Simulation summary

compound & symmetry & case & functional & result \\
\hline
Ca-Zn compound Ca$_{3}$Zn & Pnma & - & OFR2 & density of states within about 0.4 eV of the Fermi level 1.022 states/eV per atom \\
Co-Pt-Pd compound Co$_{2}$PtPd & P4/mmm & (110) face, thickness t = 3.7 Å & r²SCAN & calculated band gap 0.00 eV \\
SnTiS$_{2}$Te$_{2}$ & Imm2 & - & PET-MAD-S 1.6 (machine-learned potential) & formation energy -0.73 eV/atom \\
Y2V2O7 & C2/m & (110) surface, 5.3 Å film & r2SCAN+D3(BJ) & work function 3.45 eV \\
Rh2PdSb & I4/mmm & neutral Rh vacancy, 32-atom cell & r²SCAN & density of states within about 0.4 eV of the Fermi level 0.813 states/eV per atom \\
Fe2Al & I4/mmm & (100) surface, 5.7 Å film & r2SCAN+rVV10 & work function 3.82 eV \\
tin germanide (SnGe$_{5}$) & P1 & Sb atom occupying a Sn lattice site (site 2 of 2), 1 out of 6 & PBEsol & substitution energy 0.52 eV \\
hafnium titanium sulfide (Hf$_{3}$Ti$_{2}$S$_{10}$) & - & Se atom occupying a S lattice site (site 3 of 5) in a sheet, 1 out of 20 & vdW-DF & ionization energy 6.28 eV \\
hafnium niobium carbide (HfNb$_{3}$C$_{4}$) & Cmmm & Sc atom occupying a Nb lattice site (site 1 of 2), 1 out of 12 & PBEsol & substitution energy -0.34 eV \\
Cu2O3 & Cmmm & - & PBEsol & density of states within about 0.4 eV of the Fermi level 0.644 states/eV per atom; spin polarisation near the Fermi level -2.59 %; largest spin moment on one atom 0.180 μB \\
Au-Cu compound Au$_{3}$Cu & Pmmn & Ag atom occupying an Au lattice site (site 2 of 2), 1 out of 24 & SevenNet-l3i5 (machine-learned potential) & substitution energy 0.04 eV \\
La-Rh-Bi compound La$_{2}$RhBi$_{4}$ & P$\bar{4}$m2 & neutral Bi monovacancy (site 3 of 3), 28-site supercell, all Δμ = 0 relative to the elemental phases & PBEsol & formation energy 2.09 eV \\